Calculated properties

r2SCAN+D4 run on S53W26 (P1) finished: mean atomic volume = 18.9 Å³/atom